bare non-crystalline InGaZnO4, surface Ga atom (bonded to H and 3 O; 1.9 Å below the adsorbate-free surface's top heavy atom) beside reacted SiH3(NMe2) (split into C2H8NSi (on O and Zn) and H (on Ga)), surface coverage 0.86 nm⁻² | PBEsol ΔSCF on r2SCAN+rVV10 geometries (remark: its lab check passed, but had no case like this; one small patch, and a learned potential made the glass; other products may be lower) | Ga 2p3/2 chemical shift referenced to the substrate's own Ga 2p3/2 line: -0.02 eV